Computed values

1. ZrNbW4 (F-43m), Hf substituting for Zr, 1 in 4: r2SCAN meta-GGA substitution energy -0.1 eV